compound, symmetry, case, functional, remark, result
LiCu2S2, I-42d, (110) surface, r²SCAN, -, work function 5.01 eV
α-SnO, P4/nmm, "temperature: 900, bands: hse06, carriers: electrons, doping: 19", phonons at Γ and the response to a field (r²SCAN), -, εs (AMSET input) 17.8; effective PO phonon energy ħω_PO 58 meV
scandium indium oxide (Sc3In5O12), "R-3, No. 148", -, HSE, -, calculated lowest direct bandgap 3.84 eV
Co3Sn3Ge3IrTe6, "R-3, No. 148", -, HSE, -, calculated lowest direct bandgap 1.10 eV
osmium molybdenum telluride (OsMo2Te4), "P-1, No. 2", -, r²SCAN+rVV10, -, magnetic moment 0.00 Bohr magnetons per atom
half-Heusler LiMgAs, -, -, HSE, -, calculated lowest direct bandgap 2.26 eV
delafossite CuRhO2, R-3m, temperature: 300, r²SCAN+U, -, c-axis lattice thermal conductivity at room temperature from the Boltzmann transport equation with r2SCAN+U 67.98 W/mK
Hf6Te2S, P-3m1, -, "a learned potential, on a structure that the potential relaxed and DFT didn't", -, "mean atomic volume of the structure optimised with a machine-learned potential and not with DFT 21.94 Å3/atom; energy of formation ΔEf from a machine-learned interatomic potential at the geometry optimized with that potential rather than DFT -0.700 eV/atom; MLIP energy above competing phases (MLIP-relaxed structure, no DFT relaxation) 116 meV/atom"
aluminum silicide (AlSi), "P-1, No. 2", -, r²SCAN, -, 1/α at 30.4 nm (TDDFT) 393.9 nm; 1/α at 58.4 nm (TDDFT) 135.0 nm; 30.4 nm reflectivity calculated with time-dependent DFT 0.13 %; 58.4 nm reflectivity calculated with time-dependent DFT 3.3 %
WReB, Ima2, "gap: HSE06, wavelength: 365, period: 100, width: 30, height: 150", an index that was given by hand, with an index that was given by hand, wire grid polarizer contrast ratio at 365 nm 39.2 dB; WGP transmission T (λ = 365 nm) 63 %; Re(ñ) of the film at 365 nm 3.28; film extinction coefficient at 365 nm 2.60
rock salt scandium monoselenide, "Fm-3m, No. 225", -, GGA-PBEsol, -, logarithmic average phonon frequency ω_log 12.5 meV; London penetration depth λL in the clean limit 45 nm; coherence length ξ of the defect-free superconductor 64 nm; Fermi-surface variation of the superconducting energy gap Δ 66 %; twice the first moment of the Eliashberg function α²F(ω) 209 meV²
ordered In0.5Al0.5F2, "Pnma, No. 62", -, "an optimally tuned hybrid (PBE-based, with a spin-orbit correction)", -, calculated band gap indirectness (E_dir − Eg) from the optimally tuned hybrid 0.61 eV
lead manganese vanadium oxide (PbMnVO5), "Pbam, No. 55", -, r²SCAN, -, cell volume per atom 12.4 Å3/atom
Ba4Ca2NdAgHf8O24, "Pmm2, No. 25", -, r²SCAN, -, "lattice contribution to the thermal conductivity at room temperature, maximized over direction (Boltzmann equation, r2SCAN functional) 2.07 W/mK"
sodium manganese oxide (Na6MnO4), "P6_3mc, No. 186", -, r²SCAN, -, E_f -1.48 eV/atom
calcium magnesium tin sulfide (CaMgSn2S4), "R-3m, No. 166", -, r²SCAN, -, electronic contribution to the dielectric constant 8.25